cinnabar-type HgTe was studied in r²SCAN+rVV10, where its lowest energy change on exchanging the positions of two dissimilar atoms equals 2.04 eV.
Within r²SCAN+rVV10, CaGa2As2 in R-3m, rhombohedral (elements: metals) is found to have a lowest energy change on exchanging the positions of two dissimilar atoms of 2.50 eV.